Relaxed structures from a DFT study of a Si dangling bond (backed by two N and one O) near the interface of Si4O5N2 on Si(001)

They can include metastable forms and reference structures, such as a clean host or a free molecule. Learned potentials proposed many of the starting structures, and made any amorphous part.

A reaction's end (H7N22O54SSi154, net moment 1 μB), relaxed in r2SCAN:
238
Lattice="11.5491 0 0 0 11.5491 0 -0.5436 -0.5228 28.8671" pbc="T T T"
O 10.925 7.295 0.171
O 0.404 11.348 0.302
O 3.313 11.325 0.334
Si 10.309 11.419 0.501
Si 2.199 3.555 0.65
Si 9.306 3.841 0.566
O 5.154 6.024 0.592
Si 4.955 11.257 0.639
Si 4.575 7.534 0.664
Si 5.199 3.281 0.825
Si 9.481 7.446 1.014
Si 2.275 7.584 1.018
Si 1.852 11.349 1.125
Si 9.566 1.788 1.811
O 5.559 8.067 1.85
Si 5.477 5.233 2.036
Si 1.796 5.52 2.02
Si 9.558 9.58 1.962
Si 5.491 1.461 2.141
Si 1.841 1.826 2.232
Si 9.386 5.51 2.229
Si 5.541 9.661 2.293
Si 1.822 9.419 2.38
Si 7.59 1.719 3.264
Si 11.357 1.857 3.41
Si 7.395 5.6 3.415
Si 11.409 5.553 3.428
Si 7.623 9.648 3.392
Si 3.653 5.556 3.503
Si 11.343 9.452 3.514
Si 3.7 1.723 3.631
Si 3.693 9.562 3.74
Si 7.501 3.646 4.734
Si 7.503 7.604 4.703
Si 7.587 -0.069 4.818
Si 11.359 7.494 4.81
Si 11.366 11.445 4.78
Si 3.703 3.684 4.914
Si 11.382 3.699 4.859
Si 3.702 7.508 4.871
Si 3.645 11.444 5.048
Si 9.411 7.526 6.135
Si 9.481 -0.11 6.19
Si 1.75 3.679 6.233
Si 5.647 3.668 6.214
Si 9.418 3.696 6.161
Si 1.739 7.529 6.183
Si 5.644 7.55 6.182
Si 1.671 11.431 6.248
Si 5.661 11.422 6.218
Si 9.422 5.624 7.539
Si 1.712 9.471 7.528
Si 5.62 9.477 7.548
Si 9.448 9.474 7.506
Si 1.729 1.776 7.604
Si 5.629 1.762 7.59
Si 9.458 1.789 7.567
Si 1.748 5.624 7.574
Si 5.651 5.621 7.551
Si 3.681 1.748 8.915
Si 7.54 1.755 8.939
Si 11.372 1.774 8.948
Si 3.699 5.627 8.913
Si 7.536 5.624 8.947
Si 11.358 5.626 8.922
Si 3.651 9.492 8.865
Si 7.541 9.485 8.905
Si 11.362 9.481 8.896
Si 3.661 7.593 10.248
Si -0.169 -0.164 10.301
Si 3.66 -0.172 10.278
Si 7.527 -0.164 10.315
Si -0.167 3.686 10.284
Si 3.683 3.67 10.257
Si 7.525 3.675 10.273
Si -0.168 7.584 10.264
Si 7.535 7.578 10.275
Si 9.447 3.63 11.604
Si 1.771 3.65 11.637
Si 5.596 3.677 11.622
Si 1.75 7.557 11.649
Si 9.47 7.604 11.618
Si 5.584 7.657 11.601
Si 1.764 -0.174 11.681
Si 5.566 -0.162 11.654
Si 9.464 -0.157 11.671
Si 9.503 5.602 12.816
Si 5.537 5.689 12.834
Si 5.562 1.753 13.014
Si 1.758 5.584 12.958
Si 1.742 1.746 13.063
Si 9.447 1.752 13.052
Si 1.801 9.46 13.074
Si 5.613 9.522 13.1
Si 9.457 9.495 13.061
Si 7.534 5.754 13.995
Si -0.21 5.434 14.247
Si 3.696 5.67 14.303
Si 7.483 1.719 14.375
Si 3.673 1.806 14.437
Si -0.153 9.413 14.398
Si -0.189 1.692 14.451
Si 3.71 9.461 14.518
Si 7.561 9.63 14.49
Si 7.341 3.858 15.268
Si -0.131 7.358 15.53
Si 7.549 7.536 15.514
Si 3.615 3.805 15.744
Si -0.203 -0.259 15.829
Si 3.726 -0.107 15.819
Si -0.258 3.607 15.832
Si 3.726 7.477 15.861
Si 7.611 -0.022 16.052
Si 9.075 3.856 16.739
Si 5.633 4.446 16.779
Si 9.472 7.086 16.77
Si 5.8 6.805 16.862
Si 1.682 6.877 16.93
Si 1.735 0.166 17.029
H 1.716 1.665 17.036
Si 1.707 4.369 17.066
Si 5.572 -0.045 17.313
N 9.293 5.426 17.406
Si 9.648 -0.069 17.499
O 8.316 2.746 17.762
O 1.357 7.836 18.234
O 5.366 10.118 18.23
O 6.069 3.951 18.316
O 6.447 7.092 18.346
N 5.642 1.349 18.421
N 9.741 7.638 18.416
O 10.232 1.087 18.544
O 9.366 10.227 18.501
Si 6.911 2.589 18.59
O 1.979 3.706 18.552
Si 9.711 6.004 18.939
Si 1.832 -0.054 19.365
O 11.146 5.457 19.452
O 3.399 8.681 19.546
Si 9.327 8.913 19.452
N 3.549 -0.096 19.616
Si 4.416 9.948 19.562
Si 1.795 8.377 19.688
Si 4.534 1.328 19.789
Si 7.119 6.971 19.817
Si 10.858 1.319 20.044
N 1.035 1.487 19.955
Si 1.917 3.038 20.034
O 7.422 2.286 20.088
N 8.501 5.898 20.12
N 7.751 8.583 20.089
N 1.164 9.989 20.057
N 3.477 2.524 20.577
O 1.351 7.11 20.689
O 7.545 -0.338 20.808
Si 0.445 5.706 20.82
S 5.388 6.188 20.762
O 10.337 9.029 20.774
O 5.379 9.714 20.84
O 10.593 0 20.933
O 10.141 2.511 20.889
O 1.316 4.294 20.976
Si 6.982 9.716 21.099
Si 7.052 1.161 21.221
Si -0.123 10.19 21.188
N 5.372 1.164 21.335
Si 9.013 5.65 21.736
H 5.961 5.624 21.83
N 10.745 5.874 22.033
H 2.909 0.517 22.093
Si 3.885 1.61 22.075
O 8.612 4.161 22.234
Si 9.245 2.675 22.257
O 7.999 1.642 22.442
O 8.075 6.708 22.544
H 3.437 5.438 22.632
O 7.307 9.294 22.644
O 0.531 10.361 22.677
O 5.663 7.457 23.434
Si 7.246 7.837 23.351
O 3.961 2.043 23.648
O 10.169 2.455 23.556
H 1.271 4.751 23.734
Si 10.959 6.169 23.722
O 10.8 7.755 24.073
Si 1.008 10.893 24.162
N 0.858 5.469 24.316
O 2.517 -0.065 24.37
H 7.104 4.346 24.383
O 3.236 8.112 24.36
O 9.641 5.544 24.458
O 0.057 0.565 24.617
Si 4.709 7.531 24.729
Si 3.587 1.04 24.917
Si 10.49 1.68 24.934
N 7.859 7.761 24.947
N 0.879 9.494 25.137
N 7.106 4.97 25.177
Si 8.39 6.093 25.335
Si 10.906 8.763 25.348
O 4.917 0.269 25.429
O 4.595 6.042 25.404
O 9.794 9.929 25.434
O 9.212 0.935 25.598
Si 2.198 8.516 25.562
N 5.387 8.631 25.859
O 11.007 2.797 25.969
Si 1.353 5.557 25.969
N 7.279 10.561 26.037
O 3.036 1.957 26.132
Si 7.07 8.84 26.061
Si 5.733 5.155 26.183
O 1.812 7.085 26.225
Si 8.907 11.03 26.244
O 2.481 4.475 26.394
Si 5.936 -0.074 26.663
O 10.88 7.92 26.723
O 2.959 9.392 26.676
N 5.101 3.679 26.799
Si 3.406 3.291 27.014
N 0.01 5.261 27.012
N 8.877 6.153 26.959
Si 4.454 9.117 27.198
O 6.498 1.308 27.3
Si -0.39 3.619 27.345
O 6.299 6.046 27.43
Si 10.466 6.516 27.434
O 7.472 8.388 27.576
O 9.238 11.027 27.836
Si 6.084 2.759 27.931
N 5.106 10.554 27.898
Si 7.635 6.798 27.965
O 0.729 2.831 28.193
O 4.374 7.901 28.241
O 9.894 3.591 28.317
O 7.436 3.456 28.48
H 1.219 7.307 28.528
N 3.195 2.986 28.729

A reaction's end (H7N22O54SSi154, net moment 1 μB), relaxed in r2SCAN:
238
Lattice="11.5491 0 0 0 11.5491 0 -0.5436 -0.5228 28.8671" pbc="T T T"
O 10.907 7.292 0.157
O 3.306 11.328 0.323
O 0.397 11.354 0.298
Si 10.302 11.42 0.498
Si 9.296 3.845 0.564
O 5.156 6.028 0.59
Si 4.948 11.258 0.626
Si 2.196 3.561 0.653
Si 4.575 7.538 0.652
Si 5.196 3.287 0.821
Si 9.463 7.449 0.999
Si 2.274 7.589 1.01
Si 1.847 11.354 1.119
Si 9.561 1.791 1.808
O 5.553 8.075 1.841
Si 5.473 5.238 2.035
Si 1.793 5.528 2.02
Si 9.552 9.581 1.957
Si 5.486 1.462 2.133
Si 1.838 1.829 2.231
Si 9.378 5.518 2.224
Si 5.535 9.667 2.287
Si 1.819 9.424 2.374
Si 7.584 1.722 3.262
Si 11.353 1.861 3.409
Si 7.391 5.604 3.416
Si 11.402 5.56 3.425
Si 7.618 9.654 3.388
Si 3.649 5.562 3.503
Si 11.339 9.455 3.51
Si 3.697 1.726 3.629
Si 3.688 9.568 3.738
Si 7.497 3.65 4.734
Si 7.499 7.61 4.703
Si 7.583 -0.065 4.817
Si 11.355 7.499 4.811
Si 11.363 11.449 4.78
Si 3.699 3.688 4.914
Si 11.378 3.704 4.857
Si 3.698 7.514 4.872
Si 3.641 11.449 5.051
Si 9.407 7.533 6.136
Si 9.478 -0.105 6.192
Si 1.745 3.684 6.236
Si 5.644 3.673 6.215
Si 9.415 3.701 6.163
Si 1.735 7.535 6.186
Si 5.641 7.557 6.183
Si 5.658 11.427 6.22
Si 1.666 -0.112 6.253
Si 9.419 5.63 7.54
Si 1.708 9.476 7.535
Si 9.444 9.479 7.51
Si 1.723 1.782 7.614
Si 5.627 1.767 7.593
Si 9.455 1.793 7.572
Si 1.745 5.629 7.577
Si 5.65 5.628 7.551
Si 5.618 9.482 7.551
Si 3.681 1.754 8.922
Si 7.537 1.76 8.945
Si 3.699 5.635 8.914
Si 7.534 5.631 8.949
Si 11.354 5.633 8.926
Si 3.649 9.497 8.87
Si 7.538 9.49 8.91
Si 11.357 9.486 8.905
Si 11.364 1.781 8.962
Si -0.174 -0.161 10.315
Si 3.662 -0.168 10.284
Si 7.525 -0.159 10.322
Si -0.175 3.699 10.297
Si 3.688 3.68 10.26
Si 7.523 3.684 10.278
Si -0.173 7.588 10.274
Si 3.662 7.597 10.254
Si 7.533 7.584 10.281
Si 9.436 3.649 11.622
Si 1.775 3.662 11.634
Si 5.6 3.687 11.633
Si 9.464 7.608 11.631
Si 5.584 7.661 11.611
Si 1.766 -0.17 11.688
Si 5.566 -0.161 11.665
Si 9.456 -0.155 11.687
Si 1.75 7.561 11.655
Si 9.478 5.618 12.85
Si 5.539 5.698 12.853
Si 5.566 1.759 13.02
Si 1.758 5.589 12.963
Si 1.752 1.759 13.057
Si 9.444 1.763 13.058
Si 1.807 9.463 13.081
Si 5.618 9.522 13.115
Si 9.449 9.493 13.081
Si 7.514 5.782 14.055
Si -0.211 5.439 14.25
Si 3.695 5.673 14.314
Si -0.177 1.714 14.436
Si 7.482 1.725 14.387
Si 3.677 1.813 14.44
Si -0.148 9.42 14.401
Si 3.715 9.457 14.532
Si 7.557 9.62 14.524
Si 7.326 3.861 15.29
Si -0.118 7.363 15.53
Si 7.523 7.549 15.617
Si -0.174 -0.23 15.803
Si 3.74 -0.102 15.82
Si -0.262 3.613 15.836
Si 3.611 3.808 15.754
Si 3.734 7.472 15.881
Si 7.627 -0.018 16.063
Si 9.067 3.854 16.75
Si 5.621 4.446 16.807
Si 9.495 7.079 16.776
Si 1.686 6.873 16.938
Si 1.753 0.168 17.031
Si 5.768 6.799 16.979
H 1.738 1.666 17.051
Si 1.701 4.366 17.075
Si 5.585 -0.049 17.316
N 9.291 5.423 17.413
Si 9.697 -0.038 17.471
O 8.305 2.753 17.782
O 1.375 7.836 18.24
O 5.362 10.099 18.209
O 6.042 3.942 18.345
N 5.656 1.333 18.44
N 9.8 7.623 18.413
O 9.533 10.223 18.446
O 10.242 1.119 18.534
Si 6.904 2.593 18.613
O 1.967 3.69 18.556
O 6.249 6.976 18.555
Si 9.713 5.998 18.946
Si 1.847 -0.07 19.367
Si 9.422 8.932 19.411
O 11.142 5.426 19.458
N 3.565 -0.12 19.621
O 3.418 8.654 19.582
Si 4.433 9.924 19.555
Si 1.808 8.358 19.701
Si 4.542 1.305 19.799
Si 7.151 7.076 19.912
Si 10.865 1.308 20.04
N 1.042 1.465 19.959
Si 1.911 3.019 20.035
N 7.824 8.688 19.98
O 7.404 2.324 20.119
N 8.499 5.922 20.124
N 1.192 9.977 20.065
N 3.472 2.497 20.579
O 1.34 7.094 20.695
O 7.562 -0.295 20.79
Si 0.441 5.684 20.824
O 10.386 9.008 20.768
O 5.427 9.687 20.811
O 10.598 -0.023 20.911
O 10.146 2.489 20.897
S 4.48 5.477 20.94
O 1.296 4.26 20.988
Si 7.036 9.745 21.052
Si 7.05 1.184 21.239
Si -0.098 10.185 21.188
N 5.37 1.147 21.352
H 4.465 6.717 21.451
Si 9.006 5.635 21.732
H 3.767 4.997 21.973
N 10.74 5.862 22.031
H 2.915 0.486 22.1
Si 3.879 1.589 22.08
O 8.62 4.146 22.226
Si 9.253 2.666 22.264
O 8.002 1.64 22.464
O 8.07 6.679 22.551
O 7.352 9.277 22.586
O 0.542 10.374 22.677
Si 7.232 7.829 23.306
O 5.634 7.482 23.361
O 3.936 2.049 23.645
O 10.182 2.454 23.561
Si 10.956 6.167 23.715
H 1.14 4.63 23.79
O 10.809 7.752 24.067
Si 1.008 10.896 24.167
H 7.053 4.413 24.307
N 0.859 5.459 24.301
O 3.225 8.109 24.334
O 2.517 -0.067 24.379
O 9.639 5.545 24.452
O 0.058 0.564 24.629
Si 4.707 7.535 24.689
Si 3.58 1.045 24.92
Si 10.49 1.679 24.941
N 7.831 7.758 24.912
N 0.875 9.495 25.134
N 7.103 4.959 25.157
Si 8.376 6.093 25.311
Si 10.903 8.761 25.342
O 4.916 0.28 25.421
O 4.601 6.041 25.355
O 9.786 9.923 25.426
Si 2.193 8.512 25.544
O 9.211 0.934 25.601
N 5.377 8.633 25.827
O 11.008 2.798 25.973
Si 1.342 5.553 25.959
Si 7.06 8.842 26.031
N 7.273 10.564 26.021
O 3.028 1.958 26.136
Si 5.728 5.154 26.155
O 1.801 7.082 26.2
Si 8.901 11.026 26.239
O 2.473 4.476 26.389
Si 5.933 -0.071 26.654
O 10.874 7.919 26.717
O 2.956 9.38 26.662
N 5.093 3.684 26.788
N 8.863 6.158 26.937
Si 3.4 3.296 27.013
N 0.003 5.261 27.01
Si 4.453 9.111 27.178
O 6.491 1.31 27.298
Si -0.395 3.622 27.349
O 6.287 6.045 27.405
Si 10.452 6.514 27.42
O 7.458 8.388 27.547
O 9.228 11.018 27.831
Si 6.077 2.765 27.923
Si 7.621 6.801 27.942
N 5.1 10.55 27.882
O 0.721 2.835 28.2
O 4.38 7.896 28.224
O 9.886 3.597 28.317
O 7.429 3.46 28.475
H 1.209 7.309 28.522
N 3.189 2.995 28.728

A reaction's end (H7N22O54SSi154, net moment 1 μB), relaxed in r2SCAN:
238
Lattice="11.5491 0 0 0 11.5491 0 -0.5436 -0.5228 28.8671" pbc="T T T"
O 10.922 7.297 0.167
O 0.403 11.349 0.304
O 3.312 11.327 0.339
Si 10.308 11.42 0.502
Si 2.2 3.557 0.649
Si 9.306 3.844 0.566
O 5.152 6.027 0.595
Si 4.954 11.261 0.644
Si 4.572 7.537 0.668
Si 5.2 3.284 0.824
Si 9.48 7.447 1.012
Si 2.272 7.585 1.021
Si 1.851 11.351 1.127
Si 9.565 1.79 1.81
O 5.555 8.069 1.855
Si 5.476 5.235 2.036
Si 1.795 5.521 2.022
Si 9.557 9.58 1.962
Si 5.491 1.465 2.143
Si 1.84 1.829 2.232
Si 9.386 5.512 2.229
Si 5.54 9.662 2.296
Si 1.821 9.421 2.382
Si 7.59 1.721 3.265
Si 11.356 1.859 3.41
Si 7.395 5.601 3.414
Si 11.408 5.554 3.429
Si 7.623 9.649 3.392
Si 3.652 5.557 3.504
Si 11.341 9.453 3.515
Si 3.699 1.726 3.631
Si 3.692 9.564 3.742
Si 7.501 3.648 4.734
Si 7.502 7.605 4.704
Si 7.587 -0.068 4.818
Si 11.358 7.495 4.811
Si 11.365 11.447 4.78
Si 3.701 3.686 4.915
Si 11.381 3.7 4.86
Si 3.701 7.509 4.872
Si 3.644 11.447 5.049
Si 9.41 7.527 6.135
Si 9.48 -0.109 6.19
Si 1.749 3.68 6.234
Si 5.647 3.669 6.214
Si 9.417 3.697 6.162
Si 1.738 7.529 6.183
Si 5.643 7.551 6.182
Si 1.67 11.432 6.248
Si 5.66 11.423 6.218
Si 9.421 5.625 7.539
Si 1.712 9.472 7.528
Si 5.62 9.478 7.547
Si 9.447 9.475 7.505
Si 1.728 1.776 7.604
Si 5.628 1.763 7.59
Si 9.457 1.79 7.567
Si 1.746 5.624 7.574
Si 5.65 5.622 7.551
Si 3.68 1.748 8.915
Si 7.539 1.755 8.939
Si 11.371 1.774 8.947
Si 3.698 5.627 8.913
Si 7.535 5.625 8.947
Si 11.357 5.626 8.922
Si 3.65 9.492 8.864
Si 7.54 9.486 8.905
Si 11.361 9.482 8.896
Si 3.661 7.593 10.247
Si -0.17 -0.163 10.301
Si 3.659 -0.172 10.277
Si 7.527 -0.164 10.314
Si -0.168 3.686 10.284
Si 3.682 3.67 10.256
Si 7.524 3.675 10.273
Si -0.169 7.584 10.263
Si 7.534 7.579 10.274
Si 9.447 3.629 11.604
Si 1.77 3.65 11.636
Si 5.596 3.676 11.621
Si 1.748 7.557 11.649
Si 9.469 7.604 11.618
Si 5.583 7.657 11.601
Si 1.763 -0.174 11.681
Si 5.565 -0.162 11.654
Si 9.463 -0.157 11.671
Si 9.503 5.601 12.814
Si 5.536 5.688 12.832
Si 5.561 1.752 13.014
Si 1.757 5.584 12.956
Si 1.742 1.746 13.062
Si 9.446 1.751 13.052
Si 1.8 9.46 13.073
Si 5.613 9.522 13.099
Si 9.456 9.495 13.061
Si 7.535 5.752 13.992
Si -0.21 5.433 14.246
Si 3.696 5.668 14.3
Si -0.19 1.692 14.449
Si 7.481 1.717 14.376
Si 3.672 1.806 14.437
Si -0.154 9.413 14.398
Si 3.709 9.46 14.515
Si 7.56 9.629 14.489
Si 7.339 3.857 15.267
Si -0.132 7.358 15.53
Si 7.55 7.533 15.51
Si 3.613 3.805 15.743
Si -0.203 -0.258 15.828
Si 3.725 -0.108 15.818
Si -0.26 3.606 15.832
Si 3.726 7.476 15.857
Si 7.61 -0.025 16.053
Si 9.072 3.854 16.738
Si 5.631 4.446 16.777
Si 9.47 7.082 16.77
Si 5.8 6.805 16.857
Si 1.682 6.878 16.926
Si 1.735 0.166 17.029
H 1.717 1.665 17.036
Si 1.705 4.368 17.065
Si 5.569 -0.049 17.314
N 9.289 5.423 17.407
Si 9.648 -0.069 17.498
O 8.311 2.743 17.76
O 1.364 7.845 18.228
O 5.357 10.113 18.231
O 6.065 3.948 18.314
O 6.455 7.105 18.336
N 5.638 1.344 18.422
N 9.743 7.634 18.416
O 10.23 1.087 18.544
O 9.375 10.224 18.498
Si 6.906 2.587 18.589
O 1.978 3.705 18.552
Si 9.709 6 18.941
Si 1.83 -0.053 19.365
Si 9.331 8.911 19.449
O 11.146 5.452 19.451
N 3.546 -0.102 19.622
O 3.401 8.667 19.575
Si 4.415 9.947 19.568
Si 1.785 8.379 19.688
Si 4.532 1.323 19.791
Si 7.123 6.976 19.806
Si 10.855 1.319 20.044
N 1.033 1.486 19.955
Si 1.916 3.036 20.033
O 7.415 2.289 20.088
N 8.498 5.897 20.12
N 7.754 8.587 20.083
N 1.162 9.989 20.057
H 4.605 6.924 20.472
N 3.476 2.521 20.574
O 1.355 7.103 20.683
O 7.538 -0.335 20.8
Si 0.442 5.701 20.82
O 10.34 9.027 20.772
O 5.384 9.689 20.839
O 10.591 -0.002 20.932
O 10.139 2.51 20.888
S 5.542 6.057 20.89
O 1.319 4.294 20.975
Si 6.99 9.716 21.099
Si 7.049 1.163 21.221
Si -0.125 10.19 21.191
N 5.368 1.158 21.337
Si 9.01 5.652 21.74
N 10.747 5.874 22.032
H 2.904 0.523 22.094
Si 3.884 1.613 22.078
O 8.615 4.162 22.234
Si 9.245 2.676 22.259
O 7.999 1.641 22.44
H 3.766 5.225 22.592
O 8.099 6.716 22.561
O 7.322 9.296 22.64
O 0.532 10.362 22.677
Si 7.245 7.838 23.35
O 5.656 7.497 23.435
O 3.962 2.043 23.65
O 10.169 2.453 23.555
H 1.344 4.836 23.706
Si 10.961 6.174 23.722
O 10.793 7.763 24.062
Si 1.007 10.894 24.165
H 7.058 4.415 24.331
N 0.861 5.481 24.318
O 2.515 -0.063 24.373
O 3.23 8.116 24.366
O 9.65 5.548 24.468
O 0.055 0.564 24.618
Si 4.708 7.541 24.732
Si 3.585 1.041 24.92
Si 10.488 1.68 24.935
N 7.855 7.764 24.949
N 0.876 9.494 25.139
N 7.106 4.971 25.174
Si 8.388 6.095 25.333
Si 10.901 8.764 25.342
O 4.914 0.27 25.433
O 4.597 6.048 25.4
O 9.791 9.931 25.432
O 9.209 0.937 25.599
Si 2.195 8.519 25.57
N 5.382 8.636 25.867
O 11.006 2.796 25.97
Si 1.354 5.563 25.972
N 7.277 10.563 26.04
O 3.034 1.961 26.133
Si 7.067 8.841 26.064
Si 5.733 5.16 26.179
O 1.817 7.089 26.24
Si 8.904 11.032 26.245
O 2.482 4.481 26.396
Si 5.935 -0.071 26.666
O 10.875 7.916 26.715
O 2.956 9.4 26.681
N 5.101 3.683 26.797
Si 3.406 3.295 27.014
N 0.007 5.262 27.008
N 8.871 6.15 26.959
Si 4.45 9.123 27.204
O 6.498 1.311 27.301
Si -0.39 3.62 27.343
O 6.296 6.045 27.432
Si 10.461 6.515 27.43
O 7.47 8.388 27.578
O 9.238 11.028 27.836
Si 6.084 2.763 27.929
N 5.105 10.559 27.903
Si 7.632 6.798 27.964
O 0.73 2.835 28.192
O 4.37 7.907 28.248
O 9.896 3.593 28.319
O 7.436 3.458 28.48
H 1.214 7.31 28.532
N 3.195 2.989 28.729

A reaction's end (H7N22O54SSi154, net moment 1 μB), relaxed in HSE06:
238
Lattice="11.5491 0 0 0 11.5491 0 -0.5436 -0.5228 28.8671" pbc="T T T"
O 10.917 7.283 0.156
O 3.306 11.322 0.346
O 0.397 11.354 0.328
Si 10.306 11.419 0.524
Si 9.306 3.834 0.569
O 5.155 6.036 0.613
Si 4.947 11.255 0.637
Si 2.202 3.567 0.661
Si 4.577 7.544 0.679
Si 5.186 3.295 0.827
Si 9.479 7.446 0.998
Si 2.278 7.586 1.04
Si 1.85 11.354 1.139
Si 9.57 1.79 1.828
O 5.555 8.078 1.865
Si 5.471 5.241 2.05
Si 1.804 5.524 2.043
Si 9.562 9.574 1.972
Si 5.485 1.467 2.138
Si 1.848 1.834 2.241
Si 9.387 5.514 2.225
Si 5.537 9.669 2.303
Si 1.821 9.425 2.395
Si 7.587 1.721 3.268
Si 11.362 1.862 3.422
Si 7.399 5.6 3.421
Si 11.407 5.557 3.436
Si 7.624 9.651 3.397
Si 3.655 5.563 3.522
Si 11.342 9.453 3.528
Si 3.704 1.727 3.64
Si 3.692 9.57 3.753
Si 7.501 3.647 4.74
Si 7.504 7.607 4.708
Si 7.588 -0.065 4.822
Si 11.359 7.495 4.821
Si 11.367 11.45 4.79
Si 3.705 3.686 4.926
Si 11.382 3.703 4.869
Si 3.702 7.516 4.885
Si 3.645 11.452 5.062
Si 9.41 7.53 6.142
Si 9.481 -0.105 6.197
Si 1.75 3.683 6.244
Si 5.651 3.671 6.223
Si 9.417 3.698 6.169
Si 1.738 7.532 6.194
Si 5.647 7.555 6.189
Si 5.664 11.426 6.225
Si 1.669 -0.113 6.261
Si 9.421 5.627 7.544
Si 1.711 9.475 7.539
Si 9.447 9.478 7.511
Si 1.726 1.781 7.62
Si 5.631 1.765 7.598
Si 9.458 1.792 7.576
Si 1.748 5.627 7.584
Si 5.653 5.626 7.555
Si 5.622 9.481 7.554
Si 3.684 1.751 8.924
Si 7.54 1.757 8.948
Si 3.703 5.633 8.917
Si 11.356 5.631 8.928
Si 3.653 9.495 8.87
Si 7.542 9.489 8.911
Si 11.359 9.485 8.905
Si 11.366 1.779 8.966
Si 7.537 5.63 8.952
Si -0.173 -0.164 10.315
Si 3.663 -0.171 10.285
Si 7.528 -0.162 10.323
Si -0.173 3.698 10.298
Si 3.691 3.677 10.259
Si 7.525 3.681 10.276
Si -0.172 7.587 10.272
Si 3.663 7.596 10.253
Si 7.535 7.583 10.28
Si 9.437 3.647 11.62
Si 1.777 3.661 11.631
Si 5.603 3.683 11.629
Si 9.465 7.608 11.628
Si 5.586 7.66 11.607
Si 1.767 -0.173 11.687
Si 5.569 -0.165 11.664
Si 9.457 -0.158 11.687
Si 1.75 7.56 11.65
Si 9.478 5.618 12.844
Si 5.54 5.695 12.842
Si 5.568 1.756 13.014
Si 1.759 5.589 12.957
Si 1.752 1.758 13.051
Si 9.444 1.762 13.053
Si 1.805 9.459 13.079
Si 5.619 9.518 13.113
Si 9.448 9.49 13.078
Si 7.512 5.781 14.044
Si -0.21 5.44 14.24
Si 3.698 5.671 14.301
Si -0.178 1.716 14.428
Si 7.482 1.72 14.381
Si 3.677 1.809 14.43
Si -0.15 9.419 14.398
Si 3.715 9.449 14.525
Si 7.557 9.614 14.521
Si 7.326 3.86 15.278
Si -0.122 7.359 15.525
Si 7.524 7.539 15.61
Si 3.61 3.807 15.734
Si -0.178 -0.225 15.793
Si 3.735 -0.107 15.807
Si -0.27 3.618 15.823
Si 3.745 7.461 15.87
Si 7.623 -0.023 16.055
Si 9.059 3.857 16.746
Si 5.618 4.444 16.787
Si 9.491 7.066 16.773
Si 1.693 6.868 16.915
Si 1.75 0.18 17.013
H 1.738 1.68 17.02
Si 1.698 4.365 17.048
Si 5.779 6.793 16.985
Si 5.575 -0.059 17.305
N 9.284 5.418 17.421
Si 9.692 -0.039 17.462
O 8.287 2.745 17.758
O 1.401 7.824 18.225
O 5.348 10.094 18.197
O 6.016 3.92 18.324
N 5.647 1.319 18.425
N 9.789 7.623 18.4
O 9.534 10.218 18.425
O 10.229 1.113 18.533
O 1.966 3.698 18.534
Si 6.891 2.58 18.59
O 6.25 6.967 18.559
Si 9.693 6.009 18.953
Si 1.843 -0.071 19.349
Si 9.415 8.934 19.398
O 11.123 5.438 19.466
N 3.557 -0.126 19.607
O 3.428 8.646 19.586
Si 4.433 9.923 19.551
Si 1.819 8.356 19.684
Si 4.533 1.293 19.78
N 1.035 1.467 19.936
Si 7.122 7.09 19.938
Si 10.859 1.299 20.034
Si 1.9 3.017 20.006
N 7.821 8.703 19.97
N 1.197 9.973 20.044
O 7.388 2.325 20.098
N 8.491 5.949 20.14
N 3.462 2.494 20.541
O 1.373 7.08 20.674
O 10.396 9.006 20.743
O 7.557 -0.286 20.805
H 4.62 4.307 20.767
Si 0.442 5.692 20.815
O 5.429 9.712 20.803
O 10.613 -0.034 20.901
O 10.144 2.466 20.906
O 1.32 4.279 20.956
Si 7.035 9.75 21.05
Si 7.039 1.195 21.227
Si -0.087 10.174 21.174
N 5.358 1.167 21.33
S 5.251 5.153 21.601
H 4.267 6.059 21.555
Si 9.018 5.655 21.738
N 10.757 5.881 22.033
H 2.894 0.509 22.076
Si 3.87 1.6 22.065
O 8.652 4.158 22.217
Si 9.25 2.667 22.268
O 7.976 1.67 22.452
O 8.09 6.691 22.574
O 7.349 9.281 22.581
O 0.555 10.36 22.662
Si 7.236 7.839 23.311
O 5.64 7.491 23.374
O 3.947 2.031 23.634
O 10.158 2.434 23.573
H 1.252 4.738 23.737
Si 10.961 6.176 23.722
O 10.802 7.758 24.08
Si 1.012 10.886 24.155
H 7.036 4.443 24.308
N 0.858 5.47 24.311
O 2.512 -0.058 24.367
O 3.234 8.1 24.35
O 9.644 5.554 24.453
O 0.048 0.544 24.608
Si 4.718 7.536 24.704
Si 3.586 1.042 24.912
Si 10.491 1.661 24.947
N 7.829 7.768 24.919
N 0.885 9.487 25.128
N 7.112 4.967 25.167
Si 8.381 6.105 25.309
O 4.91 0.265 25.426
O 4.62 6.049 25.376
Si 10.912 8.759 25.356
O 9.792 9.912 25.468
O 9.223 0.918 25.624
Si 2.199 8.502 25.554
N 5.378 8.635 25.845
O 11.024 2.77 25.981
Si 1.347 5.549 25.964
Si 7.06 8.843 26.045
N 7.274 10.564 26.044
O 3.049 1.965 26.125
Si 5.743 5.159 26.171
O 1.812 7.074 26.217
Si 8.904 11.018 26.27
O 2.478 4.474 26.388
Si 5.924 -0.076 26.663
O 10.901 7.909 26.724
O 2.957 9.37 26.672
N 5.102 3.691 26.801
N 8.874 6.171 26.933
Si 3.409 3.299 27.011
N 0.002 5.249 27.003
Si 4.452 9.108 27.195
O 6.468 1.308 27.305
Si -0.397 3.61 27.348
O 6.306 6.036 27.427
Si 10.463 6.509 27.421
O 7.46 8.386 27.556
Si 6.072 2.762 27.934
Si 7.637 6.803 27.944
N 5.093 10.548 27.895
O 9.226 11.016 27.862
O 0.712 2.845 28.225
O 9.874 3.583 28.3
O 4.378 7.906 28.253
O 7.425 3.432 28.505
H 1.217 7.292 28.549
N 3.188 3 28.726
